First-principles data

compound & symmetry & system & functional & remark & result \\
\hline
a layer of atomic O on the Si-terminated MnP-type RhSi(011) surface & - & axes b < a < c, 5.1 O atoms/nm² & RPBE on rescaled rev-vdW-DF2 geometries & the same calculation in rev-vdW-DF2 missed its lab check on pure metals; metastable, as a structure with a displaced host atom lies lower & E$_{ads}$ per O atom vs. gas-phase H$_2$O − H$_2$, negative when exothermic 0.19 eV \\
reaction Cu(acac)2* → Cu(CH3C(O)CHC(CH2)O)(acac)* + H* on Al-terminated θ-CuAl2(001) precovered with 16.4 H per nm² & - & 1.83 nm² cell, acac: acetylacetonate & harmonic transition-state theory on RPBE//rev-vdW-DF2 & the barrier may be too high, as the path starts above the reactants' lowest state; the surface itself rearranges; the layer rearranges into a higher form than its reference, and a lower one may exist; may include a further rebuilding of the surface; may be too fast, as any rise to the separated fragments isn't counted & log10(s$_r$) at 300 °C, with s$_r$ the reactive sticking coefficient without blocking by the layer -15.0 \\
o-hafnium dioxide & Pca2$_1$, no. 29 & zirconium on the hafnium site neighboring titanium on the hafnium site (Zr$_\text{Hf}$–Ti$_\text{Hf}$), charge +1, spin 1/2, about C1 symmetry, nucleus: O with 3 Hf at 2.05 to 2.15 Å, 2.71 Å from the atom with the most spin & DD-PBE0 on HSE06 geometries & a lower, rearranged state exists; the electron may be partly the host's own & isotropic ¹⁷O hyperfine constant A$_{iso}$ -5.57 MHz; ¹⁷O anisotropic hfi parameter (A∥ − a)/2 -6.76 MHz; ¹⁷O quadrupole coupling constant 1.01 MHz; Voronoi atomic spin population ρ 0.038 electrons \\
outward diffusion of B at the stepped Rh(211) surface & - & 1.4 B atoms/nm², from its most stable site 2.15 to 4.3 Å deep to that up to 2.15 Å deep & r2SCAN+rVV10 on rescaled rev-vdW-DF2 geometries & not checked against measurements; the slab may have a lower magnetic state & energy barrier for the entire pathway, neglecting zero-point vibrational energy 1.95 eV \\
Al8SbAs7 & F-43m & W on Al's site, an ordered alloy, on the 16e site with 3 As + 1 Sb neighbours at a mean 2.49 Å & r2SCAN with HSE06 band edges & a further charge may be stable & most positive thermodynamically stable charge state 1 e; q$_{min}$ (lowest stable charge state) 0.00 e \\
the transition state of the gas-phase protolysis AlH2(C2H5) + H2 → AlH3 + C2H6 & - & singlet path & ωB97X-D3(BJ) & - & d(Al–C) of the breaking bond 2.13 Å; Mayer bond order of the breaking Al–C bond 0.65; breaking H–H bond length 1.05 Å; Mayer bond order of the breaking H-H bond 0.40; d(Al–H) of the forming bond 1.75 Å; Mayer bond order between the bond-forming Al and H atoms 0.47 \\
a-InGaZnO (In:Ga:Zn = 1:4:1) & - & Ga atom (bonded to 4 O; 2.83 Å from the defect) at an O vacancy (charge +2; the missing O was bonded to 1 In, 2 Ga and 1 Zn; nearest metals In at 2.4 Å, Ga at 2.5 Å, Zn at 2.7 Å, Ga at 2.8 Å and Zn at 3.2 Å) & HSE06 on r2SCAN geometries & such values missed their lab check; a learned potential made the glass; includes a lasting rearrangement of the glass & ⁷¹Ga NMR quadrupolar coupling parameter C_Q 16.8 MHz \\
P on Si's site with added H near the interface of HfO2/SiO2 on Si(001) & - & in the silicon, 3.1 Å away from interface 1 with SiO$_2$, top (001) face & HSE06 hybrid DFT & one site in one model; the passivant doesn't stay bonded at the defect; this method missed its lab check & +2/0 trap level above the silicon valence band edge 0.15 eV \\
gaseous Al(O)Me & - & name: methyloxoaluminium & G0W0@ωB97X-D3(BJ)//ωB97X-D3(BJ) & not checked against measurements & ionization energy of occupied level 2, counted from the highest, degenerate levels grouped 10.6 eV; ionization energy of occupied level 3, counted from the highest, degenerate levels grouped 13.5 eV; ionization energy of occupied level 4, counted from the highest, degenerate levels grouped 15.5 eV; ionization energy of occupied level 5, counted from the highest, degenerate levels grouped 23.6 eV; ionization energy of occupied level 6, counted from the highest, degenerate levels grouped 26.1 eV \\
trimolybdenum silicide (Mo$_3$Si) & Pm-3n, no. 223 & cobalt diffusing by the vacancy mechanism, on the Mo sublattice, in a pair with one Mo vacancy & optB86b-vdW on r2SCAN geometries & the same calculation in r2SCAN missed its lab check; an upper bound & activation energy for diffusion with a frozen-in vacancy concentration 1.71 eV \\
a Si vacancy with added 3 H near the interface of Si4O5N2 on Si(001) & - & 1.0 Å into the Si from interface 1 & HISS & one site in one model; its rebonding leaves an atom further out short of a bond; not checked against measurements & passivation energy gain relative to 3 free H atoms (positive = bound), for charge +2 both with and without the added atoms 8.39 eV \\
BAs:Ge (F-43m, N_Ge = 5.7×10²⁰ cm⁻³, 1.56% of As sites) & - & periodic dopants in charge state q = 0, undoped lattice parameters from r2SCAN, w/o SOC & LAK on r2SCAN geometries & not checked against measurements & E$_{VBM}$ − E$_F$ 0.241 eV; Fermi level position below the conduction band minimum 1.903 eV \\
CuAu-I ordered InGaAs2 & P-4m2 & Te on As's site next to a vacancy of Ga, an ordered alloy, in its lowest form at each charge & DD-r2SCAN & not checked against measurements & relaxation volume ΔV$_{rel}$ of the -2 charge state, Fermi energy at the valence band edge -3.2 Å^3; defect relaxation volume in charge state -2 at E$_F$ = E$_{CBM}$ -35.1 Å^3; ∂E^f/∂ε$_{biax}$, (001) plane, tensile ε > 0, q = -2, E$_F$ = VBM 54 meV/%; minimum strain derivative of the defect formation energy over orientations, uniaxial tension along [100] of the tetragonal cell, charge state -2, Fermi level at the VBM 26 meV/%; maximum strain derivative of the defect formation energy over orientations, uniaxial tension along [100] of the tetragonal cell, charge state -2, Fermi level at the VBM 28 meV/% \\
a Si dangling bond (backed by three C) with added S near the interface of SiO2 on the polar faces of 4H-SiC & - & 0.8 Å into the 4H-SiC from interface 1, the Si face, (0001), of 4H-SiC against SiO2 & HSE06 hybrid DFT & one site in one model; the site was built around H, so may be tight; a lower structure may be missing; the passivant also bonds to other atoms; its rebonding leaves an atom further out short of a bond; not checked against measurements & energy required to remove the S atom to a free neutral atom at fixed defect charge 0 2.51 eV \\
TMS-capped α-cristobalite SiO$_2$(101) with 2.4 nm⁻² OSi(CH3)3 and 2.4 nm⁻² OH & - & one impact of a neutral 25 eV Ar atom, incident along the normal, on a line that passes 1.79 Å from H 0.4 Å above the top and 1.19 Å from H 0.1 Å below the top, slab at 0 K, at the moment of the greatest force on the projectile & HSE06 on r2SCAN geometries & not checked against measurements; one trajectory, not a mean & potential energy change ΔE$_{pot}$ from the resting slab and far-off projectile 13.93 eV \\
Zn$_2$SnO$_4$ (P$_{4122}$) with Cl replacing 6.25% of the O atoms, i.e. 3.1×10²¹ Cl atoms per cm³ & - & periodic array of neutral dopants, site beside 3 Zn and 1 Sn, at the undoped r2SCAN lattice, no spin-orbit coupling & HSE06 on r2SCAN geometries & this method missed its lab check & optical effective mass along the c axis (undoped host, rigid bands, same electron concentration) 0.556 mₑ; conductivity effective mass perpendicular to c (pristine host, rigid-band model, same electron density) 0.573 mₑ \\
a-InGaZnO (In:Ga:Zn = 4:1:1) & - & In atom (bonded to 6 O; to 5 O without the defect; 2.97 Å from the defect) at interstitial H (charge +1; as a hydroxyl; nearest metals Ga at 2.7 Å, Ga at 2.7 Å, In at 2.8 Å, In at 2.8 Å and In at 3.0 Å) & r2SCAN meta-GGA & not checked against measurements; a learned potential made the glass; without the cell's charged background, about 0.2 eV higher per unit of positive charge; with the core hole its sign may differ & initial-state chemical shift of the In 1s binding energy from its mean in the defect-free film -0.04 eV; initial-state chemical shift of the In 1s XPS binding energy from the same atom's defect-free value 0.37 eV \\
aqueous oxidation of the Si-Si bond of SiH(OH)-SiH2 in the ring SiH(OH)(SiH2)5 (a cluster model of amorphous silicon) by HO2⁻ & - & 3 additional explicit water molecules, 1 M etchant, stepwise oxidation & ωB97M-V/SMD//B3LYP-D4 & this method missed its lab check; the change with temperature is unreliable & activation free energy at 80 °C (largest rise from the reactants or any earlier minimum) 31.5 kJ mol⁻¹; decadic logarithm of the Eyring–Polanyi rate per bond in s⁻¹ at 80 °C with etchant at 1 mol dm⁻³ 8.2 \\
a-InGaZnO$_4$ obtained at a quenching rate of 3 K ps⁻¹ & - & O atom (bonded to 2 In and 2 Zn; 2.77 Å from the defect) at interstitial H (charge -1; as H on metal; nearest metals Ga at 1.8 Å, In at 1.9 Å, Ga at 2.6 Å, In at 2.8 Å and Zn at 3.5 Å) & HSE06 on r2SCAN geometries & such values missed their lab check; a learned potential made the glass; usually not the lowest form at this charge; includes a lasting rearrangement of the glass; the sign means little, as η is near 1 & NQCC C_Q for ¹⁷O 3.48 MHz \\
the reaction Ni(CH2CHCH2)(Cp)* → Ni(CH2CHCH)(Cp)* + H* on Ni/Si-terminated NiSi(111) precovered with 2.6 H per nm² & - & 1.16 nm² cell & RPBE//rev-vdW-DF2 & the surface itself rearranges; the layer rearranges into a higher form than its reference, and a lower one may exist & E$_{TS}$ − E(gas-phase reactant) 1.54 eV; coverage-induced shift of the transition-state energy from its clean-surface value, both relative to the gas phase 0.68 eV \\
O vacancy filled by one H in amorphous In-Al-Zn oxide, In:Al:Zn atomic ratio 3:1:2 & - & mean over sites, E$_F$ = E$_{CBM}$, vs. ½O$_2$ and ½H$_2$ & HISS & a learned potential made the glass; not checked against measurements & formation energy in charge state +1 3.80 eV \\
monoclinic arsenic(III) selenide & P2$_1$/c, no. 14 & tungsten on the arsenic site (W$_\text{As}$), 4e Wyckoff site, 3 Se neighbours, mean distance 2.43 Å & DD-RSH-CAM & - & W–Se nearest-neighbour bond length for charge +2 2.30 Å; displacement of W from the lattice site in charge state +2 0.84 Å; W–Se nearest-neighbour bond length for charge +1 2.34 Å; displacement of W from the lattice site in charge state +1 0.47 Å; W–Se nearest-neighbour bond length for charge 0 2.39 Å; displacement of W from the lattice site in charge state 0 0.90 Å \\
gaseous Ru(C4H6)(CO) & - & name: (butadiene)(carbonyl)ruthenium & binary-encounter-Bethe (BEB) theory on G0W0 levels//ωB97X-D3(BJ) & not checked against measurements & maximum total electron ionization cross section σ$_{max}$ 21.2 Å²; peak position of the electron-impact ionization cross section 74 eV \\
titanium (Ti) & P6$_3$/mmc, no. 194 & substrate-free layer, 1.78 nm thick, parallel to the (10-11) plane, atomic layers: 16, termination: Ti (both surfaces), as-cut outer layer spacing: 0.37 Å & r2SCAN meta-GGA & not checked against measurements; magnetic here, unlike the bulk, perhaps spuriously & energy per atom relative to the bulk crystal at 0 K 0.237 eV/atom; excess energy per unit nominal surface area at 0 K 1.96 J/m² \\